DFT results

Within DFT-PBEsol, an isolated W adatom on 1 ML pseudomorphic Mo/W(110) (remark: the same calculation in r2SCAN+rVV10 missed its lab check on metal adatoms; the added element's arrangement is assumed) is found to have an adsorption energy from the free atom (negative if bound) of -7.310 eV.
Ru/Ru(0001), single adatom was studied in r²SCAN+rVV10 (remark: this method missed its lab check on metal adatoms; functionals disagree on its spin), where its adsorption energy from the free atom (negative if bound) equals -5.267 eV.
an isolated Cu adatom on 1 ML pseudomorphic Zn/Cu(100) was studied in RPBE (remark: the same calculation in r2SCAN+rVV10 missed its lab check on metal adatoms; the added element's arrangement is assumed), where its adsorption energy from the free atom (negative if bound) equals -2.711 eV.
an isolated P adatom on Mo(110) was studied in r²SCAN+rVV10 (remark: not checked against measurements), where its adsorption energy from the free atom (negative if bound) equals -6.004 eV.
an isolated Sn adatom on Co(0001) was studied in RPBE (remark: the same calculation in r2SCAN+rVV10 missed its lab check on metal adatoms), where its adsorption energy from the free atom (negative if bound) equals -3.378 eV.
a single N adatom on Ta(110) was studied in r²SCAN+rVV10 (remark: not checked against measurements), where its adsorption energy from the free atom (negative if bound) equals -8.328 eV.
Within r²SCAN+rVV10, an isolated H atom on bare Si(100) with tilted surface dimers in p(2×2) order (remark: not checked against measurements) is found to have an adsorption energy from the free atom (negative if bound) of -3.290 eV.
a lone W ad-atom directly on TiN(100), with no layer in between was studied in RPBE (remark: the same calculation in r2SCAN+rVV10 missed its lab check on metal adatoms; the program warned about an electronic state), where its adsorption energy from the free atom (negative if bound) equals -2.797 eV.
Within RPBE, a single Ir adatom on Ir(111) with Al in a quarter of its top layer (remark: the same calculation in r2SCAN+rVV10 missed its lab check on metal adatoms; the added element's arrangement is assumed) is found to have an adsorption energy from the free atom (negative if bound) of -5.075 eV.